[r2SCAN] V10Ge3Si3 [Fmm2, orthorhombic]: shear modulus = 123 GPa, elastic modulus = 292 GPa
[Boltzmann equation in r²SCAN, with S's mass set to 79] Zn5Se4S [I-4, tetragonal], temperature: 300, grain: 20, mass of: S, mass: 79.0: κl,avg (T = 300 K, grain size 20 nm, BTE/r2SCAN, mass of one species altered) = 4.06 W m⁻¹ K⁻¹